Computed values

ZrC (Fm-3m), cleavage on the (111) plane, with a stepped cut in a cell of 6.66 × 6.66 Å at 60°; r2SCAN+rVV10 on r2SCAN geometries (remark: not checked against measurements; may depend on the slab's thickness; r2SCAN probably overstates the clean faces' magnetism); relaxed work of separation W_sep for the lowest-energy structure found with r2SCAN (both surfaces combined): 6.27 J/m2
Cl-passivated Si(001)-(2×1), reaction GeCl2(g) + Cl* → GeCl3* (insertion in a surface bond) at a surface Ge atom next to Ge, 2.36 nm² cell; RPBE//r2SCAN+rVV10 (remark: not checked against measurements); precursor-state adsorption energy before reaction (negative = bound): 0.11 eV; overall reaction energy, from the separated reactants to the product: 0.68 eV
Si, Cd_Si, charge 0, spin 1, about C3v symmetry, nucleus: Si with 4 Si at 2.36 Å, 5.84 Å from the atom with the most spin, mean of 6 alike; r2SCAN on HSE06 geometries (remark: the ground state is unsure; the isotropic part lacks core polarization); isotropic hyperfine interaction with the ²⁹Si nucleus: -3.95 MHz; ²⁹Si anisotropic hyperfine parameter b (with A∥ = a + 2b): -1.18 MHz
H-WSTe/WSe2 van der Waals bilayer with AbA CbC stacking (Janus monolayer on top, ordered S-W-Te upward), sites lettered from the bottom, anions in capitals, strained to a common lattice; HSE06 on r2SCAN+rVV10 geometries (remark: not checked against measurements); Γ-point valence band edge referenced to the upper vacuum level: -3.931 eV; layer-projected weight of the valence band maximum (VBM) on layer 1 from the bottom: 62 %; layer-projected weight of the valence band maximum (VBM) on layer 2 from the bottom: 38 %; E_CBM(0.56 Γ→K) − E_vac (top side): -2.851 eV; layer 1 contribution to the CBM (layers counted from the bottom): 2 %; layer 2 contribution to the CBM (layers counted from the bottom): 98 %
gaseous NiOCl, name: chlorooxonickel; ωB97M-V//ωB97X-D3(BJ) (remark: spin-contaminated); weight of Cl-centered 3p orbitals in the vertical-ionization hole orbital: 84 %; weight of Ni-centered 3d orbitals in the vertical-ionization hole orbital: 13 %; hole-orbital RMS radius (vertical ionisation): 1.4 Å
amorphous WO3 with 4.1 × 10¹⁴ OH/cm² (model of W native oxide), tricarbonyl(trimethylenemethane)ruthenium adsorbed on a full inhibitor layer of (dimethylamino)trimethylsilane (bound by SiMe3(NMe2) + H* → SiC3H9* + C2H7N; 2.7 per nm²), less one molecule per cell,, 1.46 nm² cell; rev-vdW-DF2//r2SCAN+rVV10 (remark: not checked against measurements; one patch of a glass that a learned potential made); molecular adsorption energy (negative if bound): -0.64 eV
an adlayer of atomic F on Al/Co-terminated CoAl(110), 0.91 nm² cell; RPBE//rev-vdW-DF2 (remark: not checked against measurements; lies above a mixture of thinner and denser layers in rev-vdW-DF2); mean energy of formation per adsorbate from F2(g) at 6.6 per nm²: -3.31 eV
OH-terminated α-quartz SiO2(0001) (geminal silanols, 9.7 OH/nm²), etch step (*O)2SiF2 + HCl(g) + H2O(g) → (*O)SiClF2 + *OH + H2O(g) (HCl breaking the Si-O back bond, with H2O as the proton's relay), 1.44 nm² cell; r2SCAN+rVV10 (remark: the saddle covers only a later part of the step); zero-point energy difference, transition state minus isolated reactants: 0.25 eV
the aqueous cleavage of the Si-N bond of Si(NH2)3-NHBH2 (a cluster model of SiBN) by water (helped by H3PO4), 3 further explicit waters, etchant at 1 mol/L; ωB97M-V/C-PCM//B3LYP-D4 (remark: this method missed its lab check); G(reactant complex) − G(separated reactants) at 25 °C: 0.9 kJ mol⁻¹; relative free energy of the product complex (PC) at 25 °C, with the sum of the isolated reactants set to zero: -75.2 kJ mol⁻¹
orthorhombic Si2ON2 (Cmc21, #36), Cr_Si; hybrid DFT (HSE06) (remark: less sure for a partly filled d or f shell; the host's gap may be too narrow; this method missed its lab check); ε(1+/0) − Ev: 0.79 eV; Ec − ε(1+/0): 5.81 eV; ε(0/1-) − Ev: 3.31 eV; Ec − ε(0/1-): 3.29 eV; ε(1-/2-) − Ev: 5.09 eV; Ec − ε(1-/2-): 1.51 eV
wurtzite-type AlN with magnesium substituted on 16.7% and silicon on 16.7% of the cation sites, (0001) film at -2% biaxial strain, one quasi-random Al32Mg8Si8N48 cell; DFT (r2SCAN) (remark: the same calculation in r2SCAN+rVV10 missed its lab check); electronic dielectric constant in the basal plane: 4.17; ε∞ (E ∥ c): 4.41
an isolated pair of neutral P and Fe atoms, lowest electronic state found, head-on collision, by centre-of-mass energy; scalar-relativistic MP2 (remark: not checked against measurements); minimum internuclear distance at a collision energy of 1 eV: 1.601 Å; minimum internuclear distance at a collision energy of 3 eV: 1.534 Å; minimum internuclear distance at a collision energy of 100 eV: 0.882 Å; minimum internuclear distance at a collision energy of 300 eV: 0.680 Å; minimum internuclear distance at a collision energy of 1000 eV: 0.4598 Å; minimum internuclear distance at a collision energy of 3000 eV: 0.3047 Å
reaction Ru(PhEt)(chd)* → Ru(cyclo[C(CHCH3)CHCHCHCHCH])(chd)* + H* on Ru(0001) precovered with 0.6 PhEt per nm², 1.59 nm² cell, PhEt: ethylbenzene, chd: 1,3-cyclohexadiene; rev-vdW-DF2 (remark: this method missed its lab check on clean surfaces' barriers); activation energy (Ea) relative to the adsorbed reactant state: 0.31 eV; change in transition-state energy from the clean surface, with both energies relative to the gas: 0.31 eV
lanthanum-doped Hf0.5Zr0.5O2, antipolar orthorhombic phase (Pbca), 6.25% of cation sites doped, 1.56% of oxygen sites vacant as compensation, clamped to the polar phase's (001) plane at -1% biaxial strain, in its own lowest orientation, one quasi-random Hf15Zr15La2O63 cell; r2SCAN+rVV10; Bader charge of La (average): 2.13 e; Bader charge of Hf (average): 2.73 e; Bader charge of Zr (average): 2.68 e; Bader charge of O (average): -1.35 e
I4/mmm Pt2Si(112) with a flat, clean surface, primitive surface cell; PBEsol + Boltzmann transport (remark: the same calculation in r2SCAN missed its lab check on pure metals); 1 - p (0 for a specular surface): 0.750; dρ/d(1/t) per surface in the thick-film limit, averaged over transport directions: 22.64 μΩ cm nm; surface-scattering contribution to the resistivity–thickness product per surface, thick-film limit, current along [11-1]: 19.58 μΩ cm nm; surface-scattering contribution to the resistivity–thickness product per surface, thick-film limit, current along [1-10]: 25.69 μΩ cm nm; degree of diffuse electron scattering 1 - p without relaxation (0 when purely specular): 0.766; surface-scattering contribution to the resistivity–thickness product per surface, thick-film limit, for fully diffuse scattering (p = 0): 30.19 μΩ cm nm
the gas-phase reaction In(NH2)(NMe2)2 → In(NH2)(NMe2) + NMe2; CCSD(T)//PBE0-D3(BJ) (remark: not checked against measurements); bond strength as the dissociation enthalpy at T = 298 K: 239.7 kJ mol⁻¹
reaction 1/2 [RhCl(CO)2]2(g) → Rh(s) + 2 CO(g) + Cl(g); rev-vdW-DF2 (remark: this method missed its lab check, putting depositions too far uphill); ZPE-uncorrected reaction energy (electronic energies only): 3.87 eV; Gibbs free energy of reaction at 200 °C and 1 bar partial pressure of each gas: 2.19 eV; Gibbs free energy of reaction at 300 °C and 1 bar partial pressure of each gas: 1.87 eV; Gibbs free energy of reaction at 400 °C and 1 bar partial pressure of each gas: 1.55 eV
β-Si3N4(0001) with 6.0 NH2/nm² and 6.0 NH/nm², band of the scissor of NH2 bonded to Si (3 modes per cell) at the reacting site after the step N-H* + Hf(MeCp)2Me(OMe) → N-Hf(MeCp)2(OMe)* + CH4, 1.5 nm² cell; DFT (PBEsol) (remark: such values missed their lab check in r2SCAN+rVV10; the product may have lower forms); ω_harm (intensity-weighted mean): 1436 cm⁻¹
bare C54-TiSi2(001), surface Ti atom (bonded to 8 Si, and to C of the adsorbate; level with the adsorbate-free surface's top heavy atom) beside intact adsorbed pyridine, coverage 0.64 per nm²; PBEsol ΔSCF on r2SCAN+rVV10 geometries (remark: its lab check passed, but had no case like this; the thin slab distorts; the surface is metastable, as it has a lower form); Ti 2p3/2 CLS relative to the substrate component: 0.47 eV
amorphous multicomponent oxide with In, Ga and Zn cations in a mole ratio of 2:3:1, O atom (bonded to 2 In and 1 Ga; to 3 In and 1 Ga without the defect; 2.12 Å from the defect) at an O vacancy holding two H (charge +2; as one H on metal and a hydroxyl; the missing O was bonded to 1 In and 2 Ga; nearest metals Ga at 2.0 Å, In at 2.0 Å, Ga at 2.5 Å, Zn at 3.5 Å and Ga at 3.5 Å); DFT (r2SCAN) (remark: such values missed their lab check; a learned potential made the glass; the sign means little, as η is near 1); electric quadrupole coupling constant C_Q of the O-17 nucleus: 4.69 MHz; asymmetry ηQ of the quadrupole coupling tensor: 0.94
adlayer of Me-amd on Sc/Si-terminated ScSi(010) (axes c < a < b), 1.16 nm² cell, Me-amd: N,N'-dimethylacetamidinate; RPBE//rev-vdW-DF2 (remark: not checked against measurements); adlayer energy of formation normalized per adsorbate, 0.9 adsorbates per nm², reference gases CH4, NH3 and H2: 3.73 eV; adlayer energy of formation normalized per adsorbate, 1.7 adsorbates per nm², reference gases CH4, NH3 and H2: 3.78 eV; adlayer energy of formation normalized per adsorbate, 2.6 adsorbates per nm², reference gases CH4, NH3 and H2: 3.90 eV; adlayer energy of formation normalized per adsorbate, 3.4 adsorbates per nm², reference gases CH4, NH3 and H2: 4.11 eV
free-standing brookite TiO2(100) slab with 3 cation layers, indexed on a 9.2 × 5.4 × 5.1 Å cell, bare; one-shot HSE06 on r2SCAN+rVV10 orbitals and geometries (remark: not checked against measurements; one-shot gaps come out too wide in this compound; the k-mesh can miss a band edge); electron affinity referenced to the higher of the slab's two vacuum levels: 4.34 eV; depth of the conduction band minimum below the lower of the two surface vacuum levels: 4.16 eV; calculated energy gap (counting any surface states): 4.7 eV
decomposition of an adsorbed C6 chain to adsorbed CCCCC and a carbon adatom on aluminum-terminated Al3Ti(110), chain-C6: a chain of bare carbon atoms; rev-vdW-DF2 (remark: the barrier may be too low, as DFT didn't follow the whole path); TS bond distance of the cleaving C–C bond: 2.38 Å; magnitude of the imaginary frequency at the transition state in the rigid-slab approximation: 158 cm⁻¹; transition-state net Bader charge of the adsorbate: -6.84 e; E_ZPE(TS) − E_ZPE(IS): -0.06 eV
InAs (F-43m) with S on 3.7% of the As sites (6.6×10²⁰ cm⁻³), periodic array of neutral dopants, at the undoped r2SCAN+rVV10 lattice, no spin-orbit coupling; DFT (r2SCAN) (remark: not checked against measurements); host-core-aligned shift of the valence band maximum (VBM) with doping: -0.070 eV; Bloch character retained by the valence band edge: 96 %; projection of the VBM state onto S: 1.1 %; doping-induced conduction band edge shift (aligned at the host cores): -0.122 eV; conduction-band-edge spectral weight after doping: 97 %; S character of the CBM: 2.0 %